Task: estimate the MS1 result for the Ti₅S₄(110) surface (I4/m, No. 87) (t_film = 19.7 Å).
Answer: work function 3.4 eV

Task: estimate the SOGGA result for the YNi₄As₂(001) surface (P4₂/mnm, No. 136) (t_film = 9.3 Å).
Answer: work function 4.2 eV

Task: estimate the r2SCAN+SOC result for the Ti₃TaNb₂Ru₆(10-10) surface (P-3m1, No. 164) (t_film = 11.4 Å).
Answer: work function 3.8 eV

Task: estimate the DFT (PBEsol) result for the NbRh₂Al₃(110) surface (P4/mmm, No. 123) (t_film = 6.2 Å).
Answer: work function 4.5 eV

Q: What does TM give for a (110) film of IrPtGe₄ (approximately 8 Å thick, with Pd on the outermost Ir sites)?
A: The work function is 4.7 eV.

Q: What does DFT (PBEsol) give for the (010) surface of CrPt5 (Cmmm) (17.5 Å film)?
A: The work function is 5.5 eV.

Q: What does r2SCAN+rVV10 give for the W₄Mn(100) surface (I4/m, No. 87) (t_film = 3.4 Å)?
A: The work function is 4.1 eV.

Task: estimate the BEEF-vdW result for the (001) surface of ZrCuGe (P4/nmm) (20.0 Å film).
Answer: work function 3.5 eV

Q: What does DFT-LDA give for the NiHfAs₂(100) surface (P4/nmm, No. 129) (t_film = 7.6 Å)?
A: The work function is 4.7 eV.

Q: What does HISS give for the Ba₄CaAg(110) surface (P4/mmm, No. 123) (t_film = 8.7 Å)?
A: The work function is 2.3 eV.

Q: What does HSE06 hybrid DFT give for the (11-20) surface of ZrPdAg (P63/mmc) (7.1 Å film)?
A: The work function is 3.8 eV.

Task: estimate the r2SCAN meta-GGA result for a (10-10) film of TiPdIn (about 8 Å thick, with Zn for the outermost In).
Answer: work function 4.8 eV

Task: estimate the DFT (PBEsol) result for the (001) surface of Co3PdNi (Cmcm) (8.1 Å film).
Answer: work function 5.1 eV

Q: What does AM05 give for the (110) surface of Zr2Ti2CrN5 (I4mm) (8.7 Å film) (remark: not the ground state)?
A: The work function is 2.4 eV.

Q: What does r2SCAN+SOC give for the ZrZn₃(0001) surface (P6₃/mmc, No. 194) (t_film = 10.8 Å)?
A: The work function is 3.9 eV.

Q: What does HSE06 hybrid DFT give for the Hf₂FeCu(110) surface (Fm-3m, No. 225) (t_film = 6.7 Å)?
A: The work function is 4.2 eV.